Calculated properties

Formula  Symmetry  System  Theory  Remark  Result
PbMgCd2TeSSe2  P1, triclinic  -  r²SCAN  doubtful  hole effective mass (harmonic mean over directions) 0.739 mₑ
SrAl2S2Se2  Cccm, orthorhombic  -  GGA-PBEsol  -  hole effective mass (harmonic mean over directions) 0.744 mₑ; shear modulus (VRH average) 22.76 GPa; Young's modulus (Voigt–Reuss–Hill average) 56.74 GPa; Poisson's ratio (Voigt–Reuss–Hill average) 0.246; polycrystalline longitudinal elastic wave velocity v_l 4.380 km/s
SrCaO2  R-3m, rhombohedral  -  r²SCAN  -  hole effective mass (harmonic mean over directions) 0.881 mₑ
Mg3HgSe2Te2  P3m1, trigonal  -  r²SCAN  -  hole effective mass (harmonic mean over directions) 0.284 mₑ
ScAlWO6  P-31c, trigonal  -  r²SCAN  -  hole effective mass (harmonic mean over directions) 2.053 mₑ
PbCd3S4  Cm, monoclinic  -  r²SCAN  -  hole effective mass (harmonic mean over directions) 0.925 mₑ
Pb3Hf2TiO9  P3m1  -  r²SCAN  -  hole effective mass (harmonic mean over directions) 0.751 mₑ
Rb2KTlI4  P2/m  -  LMBJ  doubtful  hole effective mass (harmonic mean over directions) 2.056 mₑ
In2BiSbS2  Cm  -  rVV10  doubtful  hole effective mass (harmonic mean over directions) 0.405 mₑ
Fr3CsBr4Cl4  Amm2, orthorhombic  -  GGA-PBEsol  doubtful  hole effective mass (harmonic mean over directions) 2.202 mₑ
Ag2CdSiSe2Te2  C2, monoclinic  -  r²SCAN  doubtful  hole effective mass (harmonic mean over directions) 0.897 mₑ
magnesite (MgCO3)  -  (0001) in-plane biaxial strain of -0.75%  GGA-PBEsol  -  hole effective mass (harmonic mean over directions) 2.872 mₑ; E_strained − E_unstrained 1.090 meV/atom; mean in-plane normal stress in the tension-positive convention -2.189 GPa
Cd3HgS3Te  Cm, monoclinic  -  SOGGA11  doubtful  hole effective mass (harmonic mean over directions) 0.390 mₑ
Al2Ga4PAs5  Pmm2, orthorhombic  -  r²SCAN  -  hole effective mass (harmonic mean over directions) 0.192 mₑ; highest phonon frequency at q = 0 for the cell used in the calculation 413.0 cm^-1
Cs2PdClBr3  Amm2  -  BLYP  doubtful  hole effective mass (harmonic mean over directions) 4.787 mₑ
BaScAgTeSe2  Cmc21, orthorhombic  -  r²SCAN  -  hole effective mass (harmonic mean over directions) 0.579 mₑ; highest phonon frequency at q = 0 for the cell used in the calculation 222.4 cm^-1; formation energy referenced to the Cmcm phases of BaScAgSe3 and BaScAgTe3 4.868 meV/atom